{"compound": "monoclinic ThCmO₂(BO₃)", "space_group": "Cm", "method": "r2SCAN", "computed band gap [eV]": 3.7}
{"compound": "monoclinic Mn₃O₄F", "space_group": "C2/c", "method": "r2SCAN+U", "net magnetic moment μ [μ_B/atom]": 0.0}
{"compound": "NaMn4O5", "space_group": "Cm", "method": "r2SCAN+U", "computed direct gap Eg^dir [eV]": 0.56}
{"compound": "orthorhombic LaNaCs₂Sb₂", "space_group": "Ibam", "method": "r2SCAN", "crystallographic density Dx [g/cm3]": 4.11, "cohesion energy [eV atom⁻¹]": 2.79}